Calculated properties

## CSi3 (space group P3m1)
r²SCAN results
volume per atom: 14.7 Å³/atom

## Ti2WPtSi4 (space group Pm), external pressure of 4 GPa
GGA-PBEsol results
volume per atom: 14.3 Å³/atom

## ordered BaZr0.5Ti0.5O3 (space group Fm-3m), starting from the Fm-3m structure
WC results
volume per atom: 13.6 Å³/atom

## ScBa2NbO6 (space group P4/mmm)
r²SCAN results
volume per atom: 14.1 Å³/atom

## PtCoO2 (space group R-3m)
MACE-MPA-0 (machine-learned potential) results
volume per atom: 10.9 Å³/atom

## ordered Nb0.5Ta0.5N (space group P-6m2)
MACE-MPA-0 (machine-learned potential) results
volume per atom: 10.8 Å³/atom

## PtCrO2 (space group C2/m), +3% uniaxial strain along [001]
GGA-PBE results
volume per atom: 11.4 Å³/atom

## WPF (space group P-6m2)
rev-vdW-DF2 results
volume per atom: 15.0 Å³/atom